Calculated properties

| compound | case | theory | remark | result |
|---|---|---|---|---|
| amorphous In-Zn mixed oxide with a molar In-to-Zn ratio of 5:1 | O atom (bonded to 3 In and 1 Zn at 2.07 to 2.27 Å), defect-free, melt-quenched sample 3 | LAK on r2SCAN geometries | such values missed their lab check; a learned potential made the glass | ¹⁷O QCC (C_Q) 2.35 MHz |
| amorphous In-Ga oxide (In:Ga = 1:5) | O atom (bonded to 3 Ga; 3.06 Å from the defect) (the higher in coupling of 2 such) at an O vacancy (charge 0; the missing O was bonded to 1 In and 2 Ga; nearest metals In at 1.8 Å, Ga at 1.8 Å, Ga at 3.0 Å, Ga at 3.1 Å and Ga at 3.5 Å) | DFT-r2SCAN | such values missed their lab check; a learned potential made the glass | ¹⁷O QCC (C_Q) 5.16 MHz; quadrupolar asymmetry 0.29 |
| amorphous phase of In-Ga-Zn-O with 1:4:1 cation stoichiometry | O atom (bonded to 3 Ga; 2.84 Å from the defect) at interstitial H (charge -1; as H on metal; nearest metals Ga at 1.6 Å, Zn at 2.4 Å, Ga at 2.8 Å, Zn at 2.9 Å and Ga at 3.0 Å) | LAK on r2SCAN geometries | such values missed their lab check; a learned potential made the glass; usually not the lowest form at this charge; the sign means little, as η is near 1 | ¹⁷O QCC (C_Q) 3.58 MHz |
| amorphous phase of In-Ga-Zn-O with 1:1:4 cation stoichiometry | O atom (neighbours Zn at 1.97 Å (which has 3 O), Ga at 1.97 Å (5 O), Zn at 2.03 Å (4 O), In at 2.19 Å (6 O); 2.66 Å from the defect) at an O vacancy with one H 3.4 Å away (charge -1; as H on metal; the missing O was bonded to 1 Ga and 2 Zn; the metals nearest to the vacant site are Zn at 1.6 Å, Zn at 1.7 Å, Zn at 2.1 Å, Zn at 2.2 Å and Zn at 3.3 Å) | HSE06 on r2SCAN geometries | such values missed their lab check; a learned potential made the glass; it may ionize in a larger cell; metals trap two of the electrons, and in HSE06 such forms are almost never as stable as charge +1; includes a lasting rearrangement of the glass | ¹⁷O QCC (C_Q) -2.55 MHz; quadrupolar asymmetry 0.26 |
| amorphous phase of In-Ga-Zn-O with 2:1:3 cation stoichiometry | O atom (bonded to 1 In, 1 Ga and 2 Zn; 3.15 Å from the defect) at an O vacancy holding two H (charge 0; as two H on metals; the missing O was bonded to 3 In and 1 Zn; nearest metals In at 2.0 Å, In at 2.1 Å, Zn at 2.5 Å, In at 2.6 Å and Zn at 3.2 Å) | LAK on r2SCAN geometries | such values missed their lab check; a learned potential made the glass; the sign means little, as η is near 1 | ¹⁷O QCC (C_Q) 1.61 MHz |
| amorphous In-Zn mixed oxide with a molar In-to-Zn ratio of 2:1 | O atom (bonded to 3 In and 1 Zn at 1.93 to 2.39 Å), defect-free, melt-quenched sample 5 | r2SCAN with semicore states | such values missed their lab check; a learned potential made the glass | ¹⁷O QCC (C_Q) 2.63 MHz |
| amorphous Ga-Zn mixed oxide with a molar Ga-to-Zn ratio of 1:1 | O atom (bonded to 3 Ga and 1 Zn; to 2 Ga and 2 Zn without the defect; 2.28 Å from the defect) at an O vacancy (charge +2; the missing O was bonded to 2 Ga and 1 Zn; nearest metals Ga at 2.0 Å, Ga at 2.1 Å, Zn at 2.1 Å, Ga at 2.2 Å and Ga at 3.2 Å) | LAK on r2SCAN geometries | such values missed their lab check; a learned potential made the glass; includes a lasting rearrangement of the glass; the sign means little, as η is near 1 | ¹⁷O QCC (C_Q) -3.14 MHz |
| amorphous In-Ga-Zn oxide (In:Ga:Zn = 3:2:1) | O atom (bonded to 1 In and 2 Ga; 3.13 Å from the defect) at an O vacancy (charge +2; the missing O was bonded to 2 In and 1 Ga; nearest metals Ga at 2.3 Å, In at 2.5 Å, In at 2.6 Å, Zn at 2.9 Å and In at 3.1 Å) | HSE06 on r2SCAN geometries | such values missed their lab check; a learned potential made the glass | ¹⁷O QCC (C_Q) 4.11 MHz |
| amorphous Ga-Zn mixed oxide with a molar Ga-to-Zn ratio of 5:1 | O atom (bonded to 4 Ga; 2.78 Å from the defect) at an O vacancy holding one H (charge +1; as H on metal; the missing O was bonded to 3 Ga; nearest metals Ga at 1.7 Å, Ga at 2.3 Å, Ga at 2.5 Å, Ga at 2.9 Å and Ga at 3.3 Å) | DFT-r2SCAN | such values missed their lab check; a learned potential made the glass | ¹⁷O QCC (C_Q) -2.41 MHz; quadrupolar asymmetry 0.61 |
| amorphous In-Ga mixed oxide with a molar In-to-Ga ratio of 2:1 | O atom (bonded to 2 In and 2 Ga at 1.90 to 2.30 Å), defect-free, melt-quenched sample 4 | r2SCAN with semicore states | such values missed their lab check; a learned potential made the glass | ¹⁷O QCC (C_Q) 2.93 MHz |
| amorphous In-Ga mixed oxide with a molar In-to-Ga ratio of 1:1 | O atom (bonded to 4 In; 3.77 Å from the defect) at an O vacancy (charge +2; the missing O was bonded to 3 In and 1 Ga; nearest metals In at 2.1 Å, Ga at 2.2 Å, In at 2.3 Å, In at 2.6 Å and Ga at 3.4 Å) | HSE06 on r2SCAN geometries | such values missed their lab check; a learned potential made the glass | ¹⁷O QCC (C_Q) 1.99 MHz |
| amorphous In-Ga-Zn oxide (In:Ga:Zn = 2:3:1) | O atom (bonded to 3 Ga at 1.87 to 1.91 Å), defect-free, quenched sample 3 | LAK on r2SCAN geometries | such values missed their lab check; a learned potential made the glass | ¹⁷O QCC (C_Q) 5.62 MHz |
| amorphous In-Ga mixed oxide with a molar In-to-Ga ratio of 1:2 | O atom (bonded to 1 In and 2 Ga; 3.50 Å from the defect) at interstitial H (charge +1; as a hydroxyl; nearest metals Ga at 2.4 Å, In at 2.6 Å, In at 2.7 Å, In at 2.9 Å and Ga at 3.1 Å) | DFT-r2SCAN | such values missed their lab check; a learned potential made the glass | ¹⁷O QCC (C_Q) 3.92 MHz; quadrupolar asymmetry 0.76 |
| amorphous phase of In-Ga-Zn-O with 1:3:6 cation stoichiometry | O atom (neighbours Zn at 1.92 Å (which has 4 O), Zn at 1.92 Å (4 O), Zn at 1.96 Å (4 O), In at 2.15 Å (6 O); 2.64 Å from the defect) at an O vacancy (charge +2; the missing O was bonded to 1 Ga and 2 Zn; nearest metals Zn at 2.3 Å, Zn at 2.4 Å, Ga at 2.5 Å, Zn at 2.9 Å and Ga at 3.0 Å) | HSE06 on r2SCAN geometries | such values missed their lab check; a learned potential made the glass | ¹⁷O QCC (C_Q) 1.91 MHz; quadrupolar asymmetry 0.38 |
| amorphous Ga-Zn mixed oxide with a molar Ga-to-Zn ratio of 1:5 | O atom (bonded to 1 Ga and 3 Zn at 1.82 to 2.13 Å), defect-free, melt-quenched sample 3 | LAK on r2SCAN geometries | such values missed their lab check; a learned potential made the glass | ¹⁷O QCC (C_Q) -1.60 MHz |
| amorphous phase of In-Ga-Zn-O with 1:2:1 cation stoichiometry | O atom (bonded to 2 In and 1 Ga; 2.66 Å from the defect) at interstitial H (charge -1; as H on metal; nearest metals Ga at 1.6 Å, Ga at 1.8 Å, Ga at 2.8 Å, In at 3.0 Å and Ga at 3.2 Å) | LAK on r2SCAN geometries | such values missed their lab check; a learned potential made the glass; usually not the lowest form at this charge | ¹⁷O QCC (C_Q) 3.66 MHz |
| amorphous Ga-Zn mixed oxide with a molar Ga-to-Zn ratio of 1:2 | O atom (bonded to 1 Ga and 3 Zn; 3.40 Å from the defect) at an O vacancy (charge +2; the missing O was bonded to 1 Ga and 3 Zn; nearest metals Zn at 2.1 Å, Ga at 2.3 Å, Zn at 2.5 Å, Zn at 2.7 Å and Zn at 2.9 Å) | DFT-r2SCAN | such values missed their lab check; a learned potential made the glass; includes a lasting rearrangement of the glass | ¹⁷O QCC (C_Q) -2.29 MHz; quadrupolar asymmetry 0.76 |
| amorphous InGaZnO4 quenched at 3 K/ps | O atom (bonded to 1 In and 3 Zn at 1.91 to 2.17 Å), defect-free, melt-quenched sample 6 | LAK on r2SCAN geometries | such values missed their lab check; a learned potential made the glass | ¹⁷O QCC (C_Q) 1.42 MHz |
| amorphous In-Zn mixed oxide with a molar In-to-Zn ratio of 1:5 | O atom (bonded to 4 Zn; 2.87 Å from the defect) at an O vacancy holding one H (charge +1; as H on metal; the missing O was bonded to 2 In and 2 Zn; nearest metals Zn at 2.0 Å, Zn at 2.0 Å, In at 2.2 Å, In at 2.9 Å and Zn at 3.2 Å) | HSE06 on r2SCAN geometries | such values missed their lab check; a learned potential made the glass | ¹⁷O QCC (C_Q) -1.95 MHz |
| amorphous phase of In-Ga-Zn-O with 10:1:1 cation stoichiometry | O atom (bonded to 3 In; 2.20 Å from the defect) at an O vacancy (charge +2; the missing O was bonded to 3 In and 1 Zn; nearest metals In at 2.0 Å, Zn at 2.2 Å, In at 2.2 Å, In at 2.9 Å and Zn at 3.1 Å) | LAK on r2SCAN geometries | such values missed their lab check; a learned potential made the glass; includes a lasting rearrangement of the glass | ¹⁷O QCC (C_Q) 5.13 MHz |
| amorphous phase of In-Ga-Zn-O with 2:1:2 cation stoichiometry | O atom (bonded to 3 In and 1 Zn; 3.40 Å from the defect) at an O vacancy with one H 2.1 Å away (charge -1; as H on metal; the missing O was bonded to 3 In and 1 Zn; the metals nearest to the vacant site are Zn at 1.7 Å, In at 1.7 Å, In at 2.1 Å, In at 2.6 Å and Zn at 3.6 Å) | DFT-r2SCAN | such values missed their lab check; a learned potential made the glass; it may ionize in a larger cell; metals trap two of the electrons, and in HSE06 such forms are almost never as stable as charge +1 | ¹⁷O QCC (C_Q) -3.12 MHz; quadrupolar asymmetry 0.63 |
| amorphous phase of In-Ga-Zn-O with 3:1:1 cation stoichiometry | O atom (bonded to 2 In, 1 Ga and 1 Zn at 1.98 to 2.23 Å), defect-free, melt-quenched sample 7 | LAK on r2SCAN geometries | such values missed their lab check; a learned potential made the glass | ¹⁷O QCC (C_Q) -3.34 MHz |
| amorphous In-Zn mixed oxide with a molar In-to-Zn ratio of 1:2 | O atom (bonded to 1 In and 3 Zn at 1.96 to 2.13 Å), defect-free, melt-quenched sample 7 | LAK on r2SCAN geometries | such values missed their lab check; a learned potential made the glass | ¹⁷O QCC (C_Q) 4.48 MHz |